First-principles data

## wurtzite AlN (P63mc), Ga on Al's site next to Ge on Al's site, charge 0, spin 1/2, about Cs symmetry, nucleus: Al with 4 N at 1.86 to 1.89 Å, 3.19 Å from the atom with the most spin
r2SCAN on HSE06 geometries results
remark: this charge is never the stable one
²⁷Al CQ: 1.76 MHz
spin-up minus spin-down electron count in the atom's Voronoi cell: 0.014 electrons